Simulation summary

Formula & Space group & Method & Computed band-gap energy (incl. SOC) [eV] & Mass density [g/cm³] & Energy above the convex hull of competing phases [meV atom⁻¹] \\
\hline
K$_{8}$PdTa$_{7}$O$_{23}$F & P4mm, #99 & r²SCANh & 1.45 & 6.85 & 37 \\
Ag$_{4}$Zn$_{4}$Pt$_{3}$O$_{12}$ & R3m, #160 & HSE & 2.14 & 8.06 & 65 \\